At the PBEsol level, TiMo in Cmmm shows a near-Fermi-level density of states (DOS, window half-width ≈ 0.2 eV) of 1.164 states/eV per atom, a mean Fermi velocity ⟨vF⟩ of 4.559 10⁵ m/s, a Hill shear modulus of 45.84 GPa, a VRH-averaged elastic modulus E of 127.3 GPa, a Poisson's ratio (Hill) of 0.388 and a longitudinal sound velocity vl (polycrystalline) of 5.686 km s⁻¹. According to N12, cubic RhSn2 in Fm-3m (-1% (001) biaxial strain) has a near-Fermi-level density of states (DOS, window half-width ≈ 0.2 eV) of 0.380 states/eV per atom, a mean Fermi velocity ⟨vF⟩ of 8.434 10⁵ m/s, a strain energy of 2.023 meV/atom and an average in-plane stress (tensile positive) of -1.536 GPa. At the PBEsol level, Hf2ZrAl3 in Cmmm (on the lattice of Hf2ZrIn3) shows a near-Fermi-level density of states (DOS, window half-width ≈ 0.2 eV) of 0.799 states/eV per atom. At the PBEsol level, tetragonal BaAl2GaSi in I4mm shows a near-Fermi-level density of states (DOS, window half-width ≈ 0.2 eV) of 0.457 states/eV per atom. At the MS2 level, tetragonal NbCu in P4/mmm shows a near-Fermi-level density of states (DOS, window half-width ≈ 0.2 eV) of 0.837 states/eV per atom and a mean Fermi velocity ⟨vF⟩ of 5.297 10⁵ m/s. At the r2SCAN level, monoclinic W3MoN4 in Pm shows a near-Fermi-level density of states (DOS, window half-width ≈ 0.2 eV) of 0.663 states/eV per atom. At the HSE06 level, AuPd2Sn in P4/mmm (on the lattice of AuAg2Sn) shows a near-Fermi-level density of states (DOS, window half-width ≈ 0.2 eV) of 0.415 states/eV per atom and a mean Fermi velocity ⟨vF⟩ of 6.397 10⁵ m/s. According to PBEsol, trigonal HfZrO in P3m1 (+3.6% shear, axes [0001] and [1-100]) has a near-Fermi-level density of states (DOS, window half-width ≈ 0.2 eV) of 0.299 states/eV per atom, a mean Fermi velocity ⟨vF⟩ of 5.077 10⁵ m/s, an orientationally averaged unscreened plasma frequency of 4.028 eV, a (ρλ)_avg over directions of 17.83 10⁻¹⁶ Ω m², a strain energy of 6.186 meV/atom and a shear stress of 3.530 GPa. At the TM level, monoclinic Mg2La2Ag3AuAl2 in C2 shows a near-Fermi-level density of states (DOS, window half-width ≈ 0.2 eV) of 0.750 states/eV per atom. According to WC, hexagonal Y2AgAuTe in P-6m2 (under 1.5 GPa pressure) has a near-Fermi-level density of states (DOS, window half-width ≈ 0.2 eV) of 0.995 states/eV per atom. At the SCAN level, tetragonal lutetium nickel borocarbide (LuNi2B2C) in I4/mmm shows a near-Fermi-level density of states (DOS, window half-width ≈ 0.2 eV) of 0.496 states/eV per atom. According to HSEsol, trigonal MnNi3Ga2 in P-3m1 (+1.5% (0001) biaxial strain) has a near-Fermi-level density of states (DOS, window half-width ≈ 0.2 eV) of 0.368 states/eV per atom, a spin polarisation of the electronic states near the Fermi level of -37.43 % and a maximum local spin moment of 4.135 Bohr magnetons. At the LDA level, 2H-tantalum disulfide (-3% (0001) biaxial strain) shows a near-Fermi-level density of states (DOS, window half-width ≈ 0.2 eV) of 0.721 states/eV per atom, a strain energy of 30.13 meV/atom and an average in-plane stress (tensile positive) of -9.239 GPa. At the WC level, tetragonal V7Mo in I4/mmm shows a near-Fermi-level density of states (DOS, window half-width ≈ 0.2 eV) of 1.573 states/eV per atom. At the HSEsol level, orthorhombic Zr3Sn in Pmmn shows a near-Fermi-level density of states (DOS, window half-width ≈ 0.2 eV) of 0.639 states/eV per atom. At the HSE06 level, tetragonal Cu2Co2PtNi in P4/mmm (+1% (001) biaxial strain) shows a near-Fermi-level density of states (DOS, window half-width ≈ 0.2 eV) of 0.363 states/eV per atom, a spin polarisation of the electronic states near the Fermi level of -34.99 % and a maximum local spin moment of 2.363 Bohr magnetons.